Simulation summary

At the r2SCAN level, Lu2Tc3In intermetallic [P6_3/mmc] shows a magnetization M of 0.00 μB/atom. According to G0W0@r2SCAN, the gallium aluminum sulfide Ga2AlS4 [P6_3/mmc] has a calculated G0W0 band gap of 2.87 eV. According to r2SCAN+U, Li4Be3V3O12Cl [P-43n] has a V/N of 12.4 Å³/atom. According to the study of doping limits (r2SCAN, against HSE06's band edges), the barium titanium oxide Ba3TiO5 [I4/mcm] has a p-type doping limit relative to the valence band maximum of 0.74 eV. At the r2SCAN level, the scandium titanium nitride Sc4TiN5 [I4/mmm] shows a shear modulus of elasticity of 178 GPa and a Young's modulus of elasticity of 422 GPa. At the r2SCAN+rVV10 level, Cs1 Cu1 S1 Si1 Te2 [C222_1] shows a shear modulus of elasticity of 9 GPa and a Young's modulus of elasticity of 23 GPa. According to r2SCAN, β-distrontium silicate has a calculated band gap of 5.40 eV. At the r2SCAN level, the (11-2) surface plane of La1 Mg1 O6 Sb1 Sr1 [P2_1] (remark: may be polar) shows a γ_surf of 1.51 J m-2. According to r2SCAN, the zirconium gold carbide Zr2Au2C [P-3m1] has a ρ_calc of 11.12 g/cc, an atomization energy per atom of 5.85 eV atom⁻¹ and a total DOS at the Fermi energy of 0.35 per eV per atom. According to r2SCAN+rVV10, As8 Bi22 Mo1 Se24 Y1 [P1] has a V/N of 29.2 Å³/atom. According to HSE06, Gd1 O48 Sb1 Sn22 [Cmm2] has a calculated band gap of 2.84 eV. According to r2SCAN, Ca4 S1 Se4 Sn1 [C2/m] has a formation energy of -1.94 eV atom⁻¹.